formula & symmetry & theory & formation energy [eV per atom] \\
\hline
Ba$_2$CuNbO$_6$ & No. 225 & r²SCAN & -2.54 \\
InAsS$_4$ & No. 82 & HSE06+D3 & -0.28 \\
Y$_2$ZnGa$_2$O$_7$ & No. 58 & r²SCAN & -2.75 \\
TmCuO2 & P63/mmc & r²SCAN & -2.68 \\
Ba$_2$Ca$_2$Cu$_2$Ga$_2$O$_6$SeS & No. 51 & r²SCAN & -2.16 \\
MgAl$_3$SnN$_5$ & No. 82 & r²SCAN & -1.10 \\
MgHfN$_2$ & No. 166 & r²SCAN & -1.67 \\
Ac2NiO4 & I4/mmm & r2SCAN+U & -3.01 \\